HSE06+D3(BJ) predicts that SbSe2 (Pa-3) has a density of states within about 0.4 eV of the Fermi level of 0.680 states/eV per atom. r2SCAN predicts that Fe5Ni6Al (Immm) (+0.75% uniaxial strain along [001]) has a density of states within about 0.4 eV of the Fermi level of 0.585 states/eV per atom, a spin polarisation near the Fermi level of -48.59 % and a largest spin moment on one atom of 2.946 μB. PBEsol gives VZr₂HfN₄ (C2, No. 5) (magnetic ordering: ferromagnetic) a density of states within about 0.4 eV of the Fermi level of 0.443 states/eV per atom, a spin polarisation near the Fermi level of 19.26 % and a largest spin moment on one atom of 1.020 μB. PBEsol gives MgGeSbAs (P1, No. 1) a density of states within about 0.4 eV of the Fermi level of 0.208 states/eV per atom and an energy relative to the I212121 order of 49.41 meV/atom. WC gives NiPt₂ (Immm, No. 71) (NSP calculation) a density of states within about 0.4 eV of the Fermi level of 1.817 states/eV per atom. r2SCAN gives AlAgTe₂ (Amm2, No. 38) a density of states within about 0.4 eV of the Fermi level of 0.148 states/eV per atom and an energy relative to the I-42d order of 112.4 meV/atom. r2SCAN gives SnCdPb₂Te₄ (Cccm, No. 66) (uniaxial [100] strain of -0.8%) a density of states within about 0.4 eV of the Fermi level of 0.072 states/eV per atom, an energy relative to the unstrained cell of 0.369 meV/atom and a uniaxial stress, positive in tension of -0.423 GPa. r2SCAN predicts that Pb₇Nb₁₀ (P3̄1m, No. 162) has a density of states within about 0.4 eV of the Fermi level of 0.602 states/eV per atom, a shear modulus (Hill average) of 43.02 GPa, a Young's modulus (Hill average) of 114.3 GPa, an elastic constant C11 of 181.3 GPa, an elastic constant C12 of 102.0 GPa and an elastic constant C13 of 79.83 GPa.